DFT results

According to PET-OMAD-S (machine-learned potential), YScInN3 [I4mm] (+2% biaxial strain in the (100) plane) has a lowest optical-branch frequency at the BZ center (negative for an imaginary mode) of 98.58 cm⁻¹. At the r2SCAN+D3(BJ) level, WHfS3Te [P3m1] (at 1 GPa) shows a V/N of 21.3 Å3/atom. According to SevenNet-l3i5 (machine-learned potential), monoclinic IrCoCu4Al6 [P2/m] has a V/N of 13.8 Å3/atom. At the AM05 level, rhombohedral ScBiFe2O6 [R3] (spins ferromagnetic) shows a magnetic moment of 0.60 μB/atom.